| compound | symmetry | case | method | remark | result |
|---|---|---|---|---|---|
| hydroxylated m-ZrO2(-111) with 4.5 bridging OH/nm² | - | H2O adsorbed on a full inhibitor layer of acetylacetone (enol) (bound by Hacac + OH* → C5H7O2* + H2O; 3.0 per nm²), cell footprint 1.33 nm² | transition-state theory on r²SCAN+rVV10 | this method missed its lab check on layers' densities and losses | Arrhenius activation energy of molecular desorption (250 °C) 0.77 eV; log10 of the prefactor of molecular desorption in s⁻¹ (250 °C) 16.7; log10 of the rate constant of molecular desorption in s⁻¹ (150 °C) 7.6; log10 of the rate constant of molecular desorption in s⁻¹ (250 °C) 9.3; log10 of the rate constant of molecular desorption in s⁻¹ (350 °C) 10.5; log10 of the rate constant of molecular desorption in s⁻¹ (450 °C) 11.3 |
| Al | Fm-3m | freestanding 0.66-nm-diameter nanowire oriented along the [110] direction, longitudinal transport at 300 K, 6 atoms per period | RPBE on rescaled r²SCAN geometries | not checked against measurements | ballistic conductance 9.66 G₀; ballistic conductance per cross-sectional area 2.14 ×10¹⁵ S/m²; ratio to the bulk's ballistic conductance per area 1.48; ratio to the bulk's conductivity (at the same constant relaxation time) 1.16 |
| a-MoO3 with 4.1 OH/nm² (Mo native oxide model) | - | reaction pyridine → C5H5N(H)* (in which the surface's O-H bond parts, with what it took from the surface in brackets), 1.46 nm² supercell, gas pressure 10 Pa | transition-state theory on r²SCAN+rVV10 | this method missed its lab check on sticking probabilities; no saddle was found; one patch of a glass that a learned potential made | log10 of the forward rate per site in s⁻¹, ignoring the reverse reaction (250 °C) 4.4 |
| gaseous PFBr2 | - | name: dibromofluorophosphine | binary-encounter-Bethe (BEB) theory on Hartree-Fock orbitals with an ωB97M-V threshold | not checked against measurements | total electron-impact ionization cross section at 100 eV 10.7 Å²; total electron-impact ionization cross section at 200 eV 8.35 Å²; total electron-impact ionization cross section at 500 eV 4.84 Å²; total electron-impact ionization cross section at 1000 eV 2.92 Å² |
| the second intermediate in the aqueous cleavage of the Ti-O bond of Ti(OH)3-OTi(OH)3 (a cluster model of TiO2) by two HF | - | 3 further explicit waters, etchant at 1 mol/L, its parts already together, a path on which the metal first binds the new group; at this point: with the bond whole and a new group other than water on the metal | ωB97M-V/SMD//B3LYP-D4 | - | Ti-O Wiberg bond order (bond to the leaving group) 1.04; intrinsic atomic orbital charge on the central Ti 1.56 e; intrinsic atomic orbital charge on the leaving O -0.75 e; Ti-F Wiberg bond order (new bond) 0.74 |
| LuSi | Cmcm | chlorine interstitial | RPBE + defect scattering theory | not checked against measurements | residual resistivity in the dilute limit (averaged over directions) 33.0 μΩ cm per at.% |
| Ru | - | (10-10) single crystal, transport along [-12-10], fully diffuse surface scattering (p = 0) | r²SCAN + a Boltzmann size-effect model | not checked against measurements | square-wire resistivity at 295 K (5 nm wide) 14.7 μΩ cm; square-wire resistivity at 295 K (10 nm wide) 11.1 μΩ cm; square-wire resistivity at 295 K (20 nm wide) 9.09 μΩ cm |
| non-polar orthorhombic (Pbcn) HfO2 with Zr on 50% of the cation sites, with the dopants filling adjacent cation planes in turn, normal to the polar phase's b axis | - | fully relaxed Hf16Zr16O64 supercell | HSE06 on r²SCAN+rVV10 geometries | - | computed band gap (counting any defect levels) 6.33 eV |
| I2 adsorbed on the Si-terminated TaSi2(10-12) surface | - | - | r²SCAN+rVV10//rev-vdW-DF2 | the same calculation in rev-vdW-DF2 missed its lab check on binding energies | harmonic free energy of adsorption at 10 Pa (200 °C) 0.41 eV; harmonic free energy of adsorption at 10 Pa (300 °C) 0.64 eV; harmonic free energy of adsorption at 10 Pa (400 °C) 0.87 eV |
| clean Si0.5Ge0.5(100)-p(2×2) surface with buckled dimers | - | one impact of a neutral 25 eV Ar atom, incident along the normal, on a line that passes 0.68 Å from Ge 4.4 Å below the top and 1.25 Å from Si 5.8 Å below the top, slab at 0 K, at the moment of the greatest force on the projectile | r²SCAN molecular dynamics | one trajectory, not a mean | force on the projectile 33.0 eV/Å; distance from the projectile to the nearest Ge atom 1.61 Å; kinetic energy of the projectile 2.17 eV |
| clean, distorted cubic TaN(100) surface | - | surface Ta atom (bonded to 5 N, and to O of the adsorbate; 0.6 Å below the adsorbate-free surface's top heavy atom) beside intact adsorbed H2O2, adsorbate coverage of 0.65 per nm² | RPBE ΔSCF on r²SCAN+rVV10 geometries | its lab check passed, but had no case like this; the thin slab distorts; the surface is metastable, as it has a lower form; the slab is probably too thin, so it may be 0.4 eV off; its calibration, in a metal, may not carry over; at best metastable, as a reacted form is lower | core-level Ta 4f7/2 binding energy (from the Fermi level, calibrated to one measured line) 23.74 eV |
| HfO2/SiO2 on Si(001) (model 2) | - | O atom (bonded to 2 Si at 1.60 to 1.68 Å with an angle of 146°; 3.0 Å from the defect's centre; 1.0 Å into the amorphous SiO2 from the Si/SiO2 interface at the channel's upper face) at a Si dangling bond (backed by three Si) (charge -1; 0.4 Å into the Si from the Si/SiO2 interface at the channel's upper face) in a stack | HSE06 ΔSCF | atoms' shifts narrowly missed their lab check; one small model of the interface | core-level O 1s binding-energy shift (relative to the mean line inside the amorphous SiO2 on the channel's upper face without the defect) -1.46 eV |
| monoclinic HfO2 | - | carbon atom occupying an oxygen lattice site, charge -1, spin 1/2, on the O site with 4 Hf at a mean 2.20 Å, about C1 symmetry, nucleus: O with 3 Hf at 2.04 to 2.15 Å, 2.91 Å from the atom with the most spin | r²SCAN on HSE06 geometries | this charge is never the stable one; in a test radical the isotropic part was over 25% off the all-electron value | isotropic ¹⁷O hyperfine coupling a -9.64 MHz; axial ¹⁷O hyperfine coupling b (A∥ = a + 2b) -4.42 MHz |
| coherently strained Pt on Rh(100) | - | - | RPBE | the same calculation in r2SCAN+rVV10 missed its lab check on wetting | energy per atom to add monolayer 1 from the unstrained bulk metal (negative if it wets) -0.36 eV; energy per atom to add monolayer 2 from the unstrained bulk metal 0.06 eV; energy per atom to add monolayer 3 from the unstrained bulk metal 0.06 eV; change in surface energy from the first monolayer, against the bulk metal -0.77 J/m²; binding energy per atom of the first monolayer against free atoms (positive if bound) 5.18 eV; energy per atom to bury the first monolayer under the substrate's top layer 0.38 eV |
| a-InGaZnO4 obtained at a quenching rate of 270 K ps⁻¹ | - | In atom (neighbours O at 2.04, 2.08, 2.09, 2.12 and 2.21 Å; nearest metal Zn at 2.92 Å; 3.35 Å from the defect) at interstitial H (charge 0; as H on metal; nearest metals Zn at 1.7 Å, Ga at 2.4 Å, Zn at 2.5 Å, Ga at 2.8 Å and In at 3.0 Å) | LAK on r²SCAN geometries | a learned potential made the glass; the structure isn't a minimum in HSE06; the isotropic part lacks core polarization; this form is never the stable one in HSE06 | isotropic ¹¹⁵In hyperfine coupling -61.4 MHz; principal ¹¹⁵In hyperfine value (smallest in size) -58.5 MHz; principal ¹¹⁵In hyperfine value (middle in size) -61.8 MHz; principal ¹¹⁵In hyperfine value (largest in size) -63.8 MHz |
| β-Si3N4 (0001) facet functionalized with NH2 at 6.0/nm² and NH at 6.0/nm² | - | N atom (in C6H20N4Ta; bonded to 2 H and Ta; accepting an H bond from N) of the adsorbed product of the step N-Ta(NMe2)4* + NH3 → N-Ta(NH2)(NMe2)3* + HNMe2 (earlier: Ta(NMe2)5 binds at N-H and loses NMe2 as HNMe2), adsorbate coverage of 0.67 per nm² | r²SCAN ΔSCF on r²SCAN+rVV10 geometries | not checked against measurements; the product may have lower forms | core-level N 1s binding-energy shift (relative to N bonded to 3 H in gaseous NH3) -3.63 eV; initial-state part of the N 1s shift (relative to N bonded to 3 H in gaseous NH3) -0.80 eV; final-state (screening) part of the N 1s shift (relative to N bonded to 3 H in gaseous NH3) -2.83 eV |